DFT results

r2SCAN+rVV10 run on Cs6H5I [C2/m] finished: me* (8° from [10−1]) = 1.1 m_0, me* (7° from [101]) = 1.5 m_0, b-axis electron effective mass = 1.6 m_0
r2SCAN+rVV10 run on Ba5Ti2As6 [Pbam] finished: electron effective mass along a = 0.66 m_0, conduction-band effective mass along c = 1.0 m_0, b-axis electron effective mass = 11 m_0
r2SCAN meta-GGA run on CsTlBeF4 [P2_1/m] finished: b-axis electron effective mass = 0.44 m_0, me* (3° from [100]) = 0.57 m_0, electron effective mass in a direction tilted 3 degrees from the perpendicular to the ab plane = 3.8 m_0
r2SCAN+rVV10 run on SnGe2Se3 [P3m1] finished: electron eff. mass (ab plane) = 0.27 m_0, conduction-band effective mass along c = 0.20 m_0
r2SCAN meta-GGA run on CaZn3F8 [Cm] finished: me* (13° from [100]) = 0.55 m_0, conduction-band effective mass normal to that direction = 0.52 m_0
r2SCAN+U run on Li3MnTeO6 [C2] finished: b-axis electron effective mass = 5.5 m_0, me* (12° from [101]) = 41 m_0
r2SCAN+rVV10 run on RbSb2S4 [P-1] finished: me* (17° from [100]) = 0.23 m_0, me* (3° from [011]) = 1.5 m_0, me* (27° from [1−11]) = 2.2 m_0
r2SCAN meta-GGA run on Ta2O3(SeO3)2 [P2_1/c] finished: electron effective mass along a = 3.5 m_0, b-axis electron effective mass = 5.6 m_0, conduction-band effective mass normal to the (001) plane = 10 m_0
r2SCAN+rVV10 run on RbTlSe2 [I4/mcm] finished: electron eff. mass (ab plane) = 0.61 m_0, conduction-band effective mass along c = 0.22 m_0
r2SCAN meta-GGA run on Li3Sc2NpS6 [C2/m] finished: b-axis electron effective mass = 0.58 m_0, effective electron mass at 9° to the a* axis = 0.60 m_0, effective mass of electrons at an angle of 9° to the crystallographic c axis = 0.85 m_0
r2SCAN+rVV10 run on RbBa2LaTe4 [P2/m] finished: b-axis electron effective mass = 0.33 m_0, [101]-direction electron mass = 0.34 m_0, [10−1]-direction electron mass = 3.6 m_0
r2SCAN+U run on NaSnMoF6 [P-31c] finished: electron eff. mass (ab plane) = 1.0 m_0, conduction-band effective mass along c = 0.76 m_0